First-principles data

matlockite-type BiOCl by LDA => direction-averaged hole mass m<sub>h</sub> (harmonic mean) 1.052 m_e
ordered Hf<sub>0.4</sub>Zr<sub>0.6</sub>Se<sub>2</sub> (No. 12) by r²SCAN+D3(BJ)-ATM => direction-averaged hole mass m<sub>h</sub> (harmonic mean) 0.563 m_e
CsLiCd3O4 (Cm) by GGA-PBEsol => direction-averaged hole mass m<sub>h</sub> (harmonic mean) 0.791 m_e, arithmetic mean of the Voigt and Reuss shear moduli 26.60 GPa, Hill-averaged Young's modulus 71.27 GPa, isotropic Poisson ratio (VRH) 0.340, aggregate compressional wave velocity V<sub>P</sub> 4.154 km/s
Cr1 F6 La1 (No. 225) by r²SCAN (remark: doubtful) => direction-averaged hole mass m<sub>h</sub> (harmonic mean) 8.628 m_e
Mg3 Se1 Te2 (No. 71) by MS-B86bl => direction-averaged hole mass m<sub>h</sub> (harmonic mean) 0.499 m_e, ΔH<sub>mix</sub> relative to MgSe (Fm-3m) and MgTe (Fm-3m) 22.70 meV/atom
Cu2 La2 O2 S1 Se1 (No. 99) by r²SCAN => direction-averaged hole mass m<sub>h</sub> (harmonic mean) 0.764 m_e
CaAlAsO (P63mc) by GGA-PBEsol => direction-averaged hole mass m<sub>h</sub> (harmonic mean) 0.324 m_e
O6 Pt1 Sr1 W1 (No. 149) by GGA-PBEsol => direction-averaged hole mass m<sub>h</sub> (harmonic mean) 1.571 m_e, arithmetic mean of the Voigt and Reuss shear moduli 38.72 GPa, Hill-averaged Young's modulus 102.9 GPa, elastic stiffness constant C<sub>11</sub> 194.8 GPa, elastic stiffness constant C<sub>12</sub> 108.4 GPa
InGa2P2Sb (Cm) by r²SCAN => direction-averaged hole mass m<sub>h</sub> (harmonic mean) 0.145 m_e, ΔH<sub>mix</sub> relative to Ga<sub>3</sub>P<sub>2</sub>Sb (Cm) and In<sub>3</sub>P<sub>2</sub>Sb (Cm) 20.08 meV/atom
ordered Cd<sub>0.8</sub>Zn<sub>0.2</sub>Se<sub>0.6</sub>S<sub>0.2</sub>Te<sub>0.2</sub> (No. 5) by GGA-PBEsol => direction-averaged hole mass m<sub>h</sub> (harmonic mean) 0.155 m_e, ΔH<sub>mix</sub> relative to Cd<sub>4</sub>ZnS<sub>4</sub>Te (Imm2) and Cd<sub>4</sub>ZnSe<sub>4</sub>Te (Imm2) 1.937 meV/atom
Al2 Se1 Te3 Zn1 (No. 1) by HSE (remark: doubtful) => direction-averaged hole mass m<sub>h</sub> (harmonic mean) 0.366 m_e
ordered Al<sub>2</sub>Sn<sub>0.5</sub>Ge<sub>0.5</sub>Te (No. 82) by BEEF-vdW => direction-averaged hole mass m<sub>h</sub> (harmonic mean) 0.178 m_e, ΔH<sub>mix</sub> relative to Al<sub>2</sub>GeTe (I-42d) and Al<sub>2</sub>SnTe (I-42d) 6.630 meV/atom
Rb2K2AuBr2Cl (P2/m) by HLE17 (remark: doubtful) => direction-averaged hole mass m<sub>h</sub> (harmonic mean) 2.666 m_e
O3 S1 Sn2 (No. 166) by GGA-PBEsol => direction-averaged hole mass m<sub>h</sub> (harmonic mean) 1.642 m_e, arithmetic mean of the Voigt and Reuss shear moduli 45.79 GPa, Hill-averaged Young's modulus 114.8 GPa, maximum zone-centre vibrational frequency of the computational cell 538.5 cm⁻¹, ΔH<sub>mix</sub> relative to SnS<sub>2</sub> (Fd-3m) and SnO<sub>2</sub> (Fd-3m) -8.134 meV/atom, isotropic Poisson ratio (VRH) 0.254
ordered Ba<sub>0.5</sub>Sr<sub>0.5</sub>LaNSe (No. 7) by r²SCAN => direction-averaged hole mass m<sub>h</sub> (harmonic mean) 1.662 m_e, ΔH<sub>mix</sub> relative to BaLaNSe (Pca21) and SrLaNSe (Pca21) 12.54 meV/atom
K3NbSe2Te2 (Fmm2) by r²SCAN => direction-averaged hole mass m<sub>h</sub> (harmonic mean) 0.796 m_e
ordered AgAl<sub>0.75</sub>Ga<sub>0.25</sub>Se<sub>2</sub> (No. 1) by r²SCAN+SOC => direction-averaged hole mass m<sub>h</sub> (harmonic mean) 0.428 m_e
Ag2 Be1 Se4 Si1 (No. 82) by LAK => direction-averaged hole mass m<sub>h</sub> (harmonic mean) 0.906 m_e, median optical excitation energy 5.825 eV
Cd2 Hg1 Se1 Te2 (No. 8) by r²SCAN => direction-averaged hole mass m<sub>h</sub> (harmonic mean) 0.126 m_e
ordered WS<sub>1.5</sub>Te<sub>0.5</sub> (No. 8) by rVV10 => direction-averaged hole mass m<sub>h</sub> (harmonic mean) 0.885 m_e, arithmetic mean of the Voigt and Reuss shear moduli 32.57 GPa, Hill-averaged Young's modulus 81.01 GPa, isotropic Poisson ratio (VRH) 0.243
Ba1 Ge1 Li2 O4 (No. 121) by BEEF-vdW (remark: doubtful) => direction-averaged hole mass m<sub>h</sub> (harmonic mean) 1.296 m_e
Al3B5N5P3 (Cm) by rVV10 => direction-averaged hole mass m<sub>h</sub> (harmonic mean) 0.510 m_e
Ca1 Cl2 O2 Pb2 (No. 12), ultrathin sheet, 1-layer slab by r²SCAN+rVV10 => direction-averaged hole mass m<sub>h</sub> (harmonic mean) 5.521 m_e
Al1 Cu3 In2 Se6 (No. 5) by HSE06+D3(BJ) => direction-averaged hole mass m<sub>h</sub> (harmonic mean) 0.335 m_e, ΔH<sub>mix</sub> relative to CuAlSe<sub>2</sub> (P-4m2) and CuInSe<sub>2</sub> (P-4m2) -8.217 meV/atom
Sr2InGa3O8 (R-3m) by GGA-PBEsol => direction-averaged hole mass m<sub>h</sub> (harmonic mean) 3.957 m_e, arithmetic mean of the Voigt and Reuss shear moduli 29.63 GPa, Hill-averaged Young's modulus 82.96 GPa, maximum zone-centre vibrational frequency of the computational cell 655.0 cm⁻¹, ΔH<sub>mix</sub> relative to SrIn<sub>2</sub>O<sub>4</sub> (Fd-3m) and SrGa<sub>2</sub>O<sub>4</sub> (Fd-3m) 4.222 meV/atom, isotropic Poisson ratio (VRH) 0.400
ordered AlP<sub>0.2</sub>Sb<sub>0.2</sub>As<sub>0.6</sub> (No. 8) by GGA-PBEsol => direction-averaged hole mass m<sub>h</sub> (harmonic mean) 0.330 m_e, arithmetic mean of the Voigt and Reuss shear moduli 37.91 GPa, Hill-averaged Young's modulus 96.36 GPa, maximum zone-centre vibrational frequency of the computational cell 412.4 cm⁻¹, ΔH<sub>mix</sub> relative to Al<sub>5</sub>PAs<sub>4</sub> (Imm2) and Al<sub>5</sub>PSb<sub>4</sub> (Imm2) 12.69 meV/atom, isotropic Poisson ratio (VRH) 0.271
In1 P1 S2 Se2 (No. 5) by GGA-PBEsol => direction-averaged hole mass m<sub>h</sub> (harmonic mean) 0.639 m_e
SrMg5Te5Se (Cm) by GGA-PBEsol => direction-averaged hole mass m<sub>h</sub> (harmonic mean) 0.317 m_e, ΔH<sub>mix</sub> relative to SrMg<sub>5</sub>Te<sub>6</sub> (C2/m) and SrMg<sub>5</sub>Se<sub>6</sub> (C2/m) 11.04 meV/atom
Hf1 S2 (No. 166), ultrathin sheet, 1-layer slab by r²SCAN+D3(BJ) => direction-averaged hole mass m<sub>h</sub> (harmonic mean) 0.267 m_e
InSc3O6 (Cm) by r²SCAN => direction-averaged hole mass m<sub>h</sub> (harmonic mean) 2.706 m_e
Ag1 S2 Y1 (No. 5) by r²SCAN+D3(BJ)-ATM => direction-averaged hole mass m<sub>h</sub> (harmonic mean) 0.627 m_e
Cd3ZnTe2Se2 (C2) by optB88-vdW => direction-averaged hole mass m<sub>h</sub> (harmonic mean) 0.149 m_e